According to r2SCAN+rVV10, a HfTiN2(210) slab (P4/mmm) has a work function φ of 2.76 eV. According to r2SCAN meta-GGA, a La2Al7(31-1) slab (C2/m) has a work function φ of 3.75 eV.